Simulation summary

5-layer stack of BN in Ab Ba Ac Ca Ac stacking, stacking notation starts at the bottom, capitals mark anions by rev-vdW-DF2 with spin-orbit coupling (remark: not checked against measurements) → valence band maximum relative to the vacuum above (at 0.95 of the way from Γ to K) -5.897 eV, share of the valence band maximum on layer 1 from the bottom 63 %, share of the valence band maximum on layer 2 from the bottom 37 %, share of the valence band maximum on layer 3 from the bottom 0.00 %, share of the valence band maximum on layer 4 from the bottom 0.00 %, share of the valence band maximum on layer 5 from the bottom 0.00 %
a free-standing (101) film of 8 cation layers cut from polar orthorhombic (Pca21) Hf0.5Zr0.5O2, polar axis c, Hf and Zr in alternate planes, at +3% biaxial strain, with 1 × (OH⁻ added on the positive face and H⁺ added on the negative face) per 39 Å² cell by LDA on r²SCAN+rVV10 geometries (remark: not checked against measurements) → energy of the equally strained crystal that it was cut from relative to the bulk monoclinic (P21/c) phase without strain 140.4 meV per cation
diamond cubic Si (Fd-3m), interstitial N, charge +1, no free-carrier scattering by PBEsol (partly with r²SCAN force constants) + T-matrix and Boltzmann transport (remark: the same calculation in r2SCAN missed its lab check on dopants that give free carriers; from a small supercell, whose images affect the defect strongly; rough, as an atom is too loosely held to be harmonic) → lattice thermal conductivity at 300 K (1e17 defects/cm³) 131 W/(m K), lattice thermal conductivity at 300 K (1e18 defects/cm³) 126 W/(m K), lattice thermal conductivity at 300 K (1e19 defects/cm³) 104 W/(m K), lattice thermal conductivity at 300 K (1e20 defects/cm³) 56.4 W/(m K)
polar Pca2₁ phase of ZrO2 with 3.12 cat.% Ba and compensating vacancies on 1.56% of O sites, film orientation (111), -3% biaxial strain, Zr31BaO63 simulation cell, one quasi-random structure by r²SCAN+rVV10 → mean Bader charge of Ba 1.52 e, mean Bader charge of Zr 2.68 e, mean Bader charge of O -1.34 e